1. hydroxylated (101) face of α-cristobalite SiO2 with 4.9 OH nm⁻² present as single silanols, band of the O-H stretch of weakly hydrogen-bonded OH bonded to Si (the lower in wavenumber of 2 such; 2 modes per cell) at the reacting site before the step O-H* + SiMe3(OEt) → O-SiMe2(OEt)* + CH4, 1.6 nm² cell: rev-vdW-DF2 d_avg of the bonds involved in the stretching mode 0.981 Å
2. gaseous ZnEt(OEt), name: ethoxo(ethyl)zinc: G0W0@ωB97X-D3(BJ)//ωB97X-D3(BJ) (remark: not checked against measurements) ionization energy of occupied level 2, counted from the highest, degenerate levels grouped 9.7 eV, ionization energy of occupied level 3, counted from the highest, degenerate levels grouped 10.5 eV, ionization energy of occupied level 4, counted from the highest, degenerate levels grouped 12.5 eV, ionization energy of occupied level 5, counted from the highest, degenerate levels grouped 12.9 eV, ionization energy of occupied level 6, counted from the highest, degenerate levels grouped 13.2 eV, ionization energy of occupied level 7, counted from the highest, degenerate levels grouped 13.9 eV